First-principles data

RbLiWO4 [P63] (on the lattice of RbLiCrO4) was studied in DFT-HSE06, where its calculated band gap equals 6.42 eV.
Within DFT-PBEsol, cubic SrSnO3 [Pm-3m] ((111) biaxial strain, ε∥ = +3%, ε⊥ = 0) is found to have a conduction-band effective mass of 0.16 m_0.
Within DFT (LDA), Al2Se5 [C2/m] (at p = 4.5 GPa) is found to have a calculated Eg (direct) of 1.498 eV.
Within DFT (LDA), ZrTaNi2Au2Al2 [P3m1] is found to have a ΔEf of -0.49 eV/atom.
Within WC, LaAgSbF [P4/nmm] is found to have a DOS within ~0.2 eV of EF of 0.038 states/eV per atom.
Within GLLB-SC, Al2TeS4 [C2/m] (applied [010]–[100] shear of +4.5%) is found to have a directional harmonic mean hole mass ⟨1/mh*⟩⁻¹ of 1.131 m_0.
Within LAK, Hf3S4SeTe [P3m1] ((0001) plane strained biaxially by +0.8%) is found to have a DOS within ~0.2 eV of EF of 0.195 states/eV per atom.
K2MgCl2I2 [I4/mmm] (at p = 1 GPa) was studied in DFT-HSE06, where its calculated Eg (direct) equals 4.828 eV and its median optical transition energy equals 9.330 eV.
HfPdP [P-62m] was studied in DFT-r2SCAN, where its calculated band gap equals 0.00 eV.
Within DFT-PBEsol, MgPt2Ga [Fm-3m] is found to have a DOS within ~0.2 eV of EF of 0.440 states/eV per atom and an average Fermi velocity of 7.788 10⁵ m/s.
ordered Li3Pb2Ta0.5Nb0.5N4 [C2] (at the lattice parameters of Li6Ba4TaNbN8) was studied in LC-ωPBE, where its onset energy of strong light absorption (abs. coeff. 10/μm) equals 7.179 eV, its spectral reflectance at 589 nm equals 14.60 %, its 589 nm refractive index equals 2.237, its extinction coefficient k at 589 nm equals 0.000, its 193 nm refractive index equals 2.790 and its extinction coefficient k at 193 nm equals 0.000.
Ba2LiO2F [R-3m] was studied in SevenNet-0 (machine-learned potential), where its volume equals 22.8 Å³/atom.
Cs2AgRhCl6 [Fm-3m] was studied in rSCAN, where its onset energy of strong light absorption (abs. coeff. 10/μm) equals 2.230 eV, its spectral reflectance at 589 nm equals 27.03 %, its 589 nm refractive index equals 3.162, its extinction coefficient k at 589 nm equals 0.095, its 193 nm refractive index equals 1.524 and its extinction coefficient k at 193 nm equals 0.131.
Al4B3P7 [Imm2] was studied in DFT-r2SCAN, where its mass density equals 2.587 g/cc, its average nearest-neighbor distance equals 2.112 Å, its unit-cell edge length a equals 3.539 Å, its length of lattice vector b equals 24.84 Å, its c-axis length equals 5.217 Å and its mean distance between the P site and its first-shell neighbors equals 2.144 Å.
SiC2N4 [Pn-3m] ((111) plane strained biaxially by +3.6%) was studied in DD-PBE0, where its median optical transition energy equals 9.977 eV.
NiAgCuAl [Pmmm] ((001) plane strained biaxially by +2%) was studied in mBEEF, where its calculated band gap equals 0.00 eV.
Within HSE06+D3(BJ), VSn2Se6 [C2/m] (+1% uniaxial strain along [010]) is found to have a calculated band gap of 0.00 eV.
CoNi2CuSn4 [P3m1] was studied in DFT-HSE06, where its calculated band gap equals 0.00 eV.
Within PET-MAD-S 1.6 (machine-learned potential), Ti5Te4 [I4/m] (-2% [110] uniaxial strain) is found to have a strain energy per atom of 3.049 meV/atom and an axial stress under uniaxial loading (tensile positive) of -2.310 GPa.
Within DFT-r2SCAN, Hf2PtNiSi2 [R3m] is found to have a Debye temperature from elastic wave velocities of 357.1 K.
Within PBEsol+DMFT, Zr6VCrMn8 [I4/mmm] is found to have a calculated band gap of 0.00 eV.
Within DFT-r2SCAN, Hf2Ge [I4/mcm] (+1% [001] uniaxial strain) is found to have a volume of 19.3 Å³/atom.
Within SevenNet-l3i5 (machine-learned potential), WMo2CrC4 [Pmm2] (67% unlike-species pairs, Pmm2 ordering) is found to have a volume of 10.1 Å³/atom.
Within DFT-PBEsol, Co2Pt [P-3m1] is found to have a DOS within ~0.2 eV of EF of 0.845 states/eV per atom, an average Fermi velocity of 4.027 10⁵ m/s, a spin polarization near the Fermi level of -59.35 %, a largest single-site spin moment (m_max) of 1.759 μB and a μ_orb of the most magnetic element of 0.087 μB.
Sn3Bi6Te11Se [Cm] was studied in DFT-HSE06, where its calculated Eg (direct) equals 0.883 eV.
C4H2N4S4 [C2/c] (at 6 GPa) was studied in HSE06+D3 (remark: doubtful: two programs disagree under rVV10), where its conduction-band effective mass equals 2.32 m_0.
Within DFT-HSE06, BaAsBS4 [C2/m] is found to have a calculated band gap of 3.23 eV.
Zn2GeAs3 [Cm] was studied in DFT-r2SCAN, where its volume equals 22.3 Å³/atom.
Within DFT (LDA), GaAlNSb [P3m1] (remark: doubtful) is found to have an average Fermi velocity of 5.730 10⁵ m/s.
CuBSSe [Cc] (at p = 4 GPa) was studied in DFT-r2SCAN, where its conduction-band effective mass equals 0.42 m_0.
ZnNb2Se6 [C2/m] was studied in rVV10, where its DOS within ~0.2 eV of EF equals 0.271 states/eV per atom.
Within PET-OMat-S (machine-learned potential), MnB2 [Pmmn] is found to have a ΔEf of -0.36 eV/atom. Experimentally, MnB2 (hexagonal, P6/mmm) has a formation enthalpy of -94.1 kJ/mol (298.15 K).